Calculated properties

crystal, symmetry, case, functional, result
vanadium rhenium tungsten phosphide (V3ReW2P6), P-31m, -, r2SCAN, mean density of states in a window of roughly ±0.4 eV centred on E_F 0.423 states/eV per atom; highest zone-center phonon frequency of the computed cell 452.5 1/cm; mixing energy relative to VWP2 and VReP2 in the P-3m1 structure -8.580 meV per atom
WNbS2Se2, Cm, -, LAK, mean density of states in a window of roughly ±0.4 eV centred on E_F 0.381 states/eV per atom
Sn4S6TeSe, Cm, -, optPBE-vdW, mean density of states in a window of roughly ±0.4 eV centred on E_F 0.141 states/eV per atom
zirconium tungsten oxide (Zr3WO8), P1, -, r2SCAN, mean density of states in a window of roughly ±0.4 eV centred on E_F 0.367 states/eV per atom
Ti6HfNb2In3, Cmmm, +2.4% biaxial strain in the (001) plane, PBEsol, mean density of states in a window of roughly ±0.4 eV centred on E_F 1.238 states/eV per atom; E_strain 9.563 meV per atom; mean in-plane stress σ_∥ (positive = tensile) 3.507 GPa
ScMnNiRh, Pmmm, -, optPBE-vdW, mean density of states in a window of roughly ±0.4 eV centred on E_F 0.510 states/eV per atom; spin polarization near the Fermi level -24.93 %; largest on-site spin moment 3.650 μB; mixing energy relative to ScMnRh2 and ScMnNi2 in the P4/mmm structure -10.71 meV per atom
La2ZnHg5Si2, Amm2, -, r2SCAN+SOC, mean density of states in a window of roughly ±0.4 eV centred on E_F 0.310 states/eV per atom; mixing energy relative to LaZn3Si and LaHg3Si in the I4mm structure -8.845 meV per atom
Zr-Ag-Au-In compound Zr8AgAuIn2, C2/m, "biaxial ε_∥ = +2%, (001) plane", optB88-vdW, mean density of states in a window of roughly ±0.4 eV centred on E_F 1.011 states/eV per atom
Ti-Fe-Ru-Pd compound Ti8FeRuPd2, I4/mmm, -, LDA, mean density of states in a window of roughly ±0.4 eV centred on E_F 0.893 states/eV per atom
tantalum niobium telluride (TaNb5Te6), P-62m, -, PBEsol, mean density of states in a window of roughly ±0.4 eV centred on E_F 0.687 states/eV per atom; Hill shear modulus 70.77 GPa; VRH-averaged elastic modulus E 180.6 GPa; highest zone-center phonon frequency of the computed cell 238.5 1/cm; mixing energy relative to NbTe and TaTe in the P-6m2 structure -2.919 meV per atom; Poisson's ratio (Voigt–Reuss–Hill average) 0.276
CeIrGa3, Fmm2, -, LAK, mean density of states in a window of roughly ±0.4 eV centred on E_F 1.210 states/eV per atom
Nb-Ru compound Nb2Ru, Fmmm, -, r2SCAN, mean density of states in a window of roughly ±0.4 eV centred on E_F 0.846 states/eV per atom; highest zone-center phonon frequency of the computed cell 257.5 1/cm